We ran HSE06 on monoclinic Cu2MgSiSSe3 in Cm, monoclinic and found that its onset of strong absorption (10 per μm) is 3.218 eV, its reflectance at 589 nm is 21.45 %, its refractive index at 589 nm is 2.725, its extinction coefficient at 589 nm is 0.001, its refractive index at 193 nm is 2.629 and its extinction coefficient at 193 nm is 1.351. When LuBiC3N6 in R3 is calculated with DD-RSH-CAM, the onset of strong absorption (10 per μm) is 4.765 eV, the reflectance at 589 nm is 12.29 %, the refractive index at 589 nm is 2.080, the extinction coefficient at 589 nm is 0.000, the refractive index at 193 nm is 2.073 and the extinction coefficient at 193 nm is 1.349. We ran r2SCAN on orthorhombic MgCd3Se3Te in Pmm2, orthorhombic (constrained to the MgPb3Se3Te lattice) (remark: doubtful: a control may not isolate what it is meant to, or may not be quite as described) and found that its onset of strong absorption (10 per μm) is 1.951 eV, its reflectance at 589 nm is 33.16 %, its refractive index at 589 nm is 3.593, its extinction coefficient at 589 nm is 0.638, its refractive index at 193 nm is 1.843 and its extinction coefficient at 193 nm is 1.396. When 4H-tin disulfide is calculated with mTASK, the onset of strong absorption (10 per μm) is 4.013 eV, the reflectance at 589 nm is 17.93 %, the refractive index at 589 nm is 2.469, the extinction coefficient at 589 nm is 0.000, the refractive index at 193 nm is 2.650 and the extinction coefficient at 193 nm is 0.870. In the lab, SnS2 (P-3m1) shows a refractive index of 2.16 (along c). We ran GW (G0W0 from r2SCAN) on tetragonal ordered W0.75Mo0.25O3 in I4mm, tetragonal (ε = +2.4% along [100], all other strain components zero) and found that its onset of strong absorption (10 per μm) is 2.243 eV, its reflectance at 589 nm is 25.61 %, its refractive index at 589 nm is 3.011, its refractive index at 193 nm is 1.282 and its extinction coefficient at 193 nm is 1.109. When Pb2GeO4 in I4/mmm (on the lattice of Ca2GeO4) is calculated with r2SCAN, the onset of strong absorption (10 per μm) is 2.808 eV, the reflectance at 589 nm is 21.46 %, the refractive index at 589 nm is 2.726, the extinction coefficient at 589 nm is 0.000, the refractive index at 193 nm is 2.783 and the extinction coefficient at 193 nm is 1.589. When cubic perovskite GeTiO3 is calculated with QSGW, the onset of strong absorption (10 per μm) is 4.070 eV, the reflectance at 589 nm is 23.42 %, the refractive index at 589 nm is 2.876, the extinction coefficient at 589 nm is 0.000, the refractive index at 193 nm is 2.397 and the extinction coefficient at 193 nm is 2.439. We ran r2SCAN on BaZrO3 in I4/mcm and found that its onset of strong absorption (10 per μm) is 4.606 eV, its reflectance at 589 nm is 13.62 %, its refractive index at 589 nm is 2.170, its extinction coefficient at 589 nm is 0.000, its refractive index at 193 nm is 2.627 and its extinction coefficient at 193 nm is 0.974.